DFT results

When a Si atom (bonded to 2 O at 1.61 to 1.62 Å, 1 S at 2.11 Å and 1 Si at 2.33 Å; bonded to the added S; 1.3 Å into the amorphous SiO2 from the interface) at a Si dangling bond (backed by two O and one Si) with added SH (charge 0; 2.1 Å into the amorphous SiO2 from the interface) in a stack of SiO2/Si(110) stack is calculated with HSE06 ΔSCF (remark: atoms' shifts narrowly missed their lab check; one small model of the interface; the frozen core made Si's shifts 12% too large in test molecules), the Si 2p core-level shift relative to the same atom in the defect-free structure is 0.34 eV.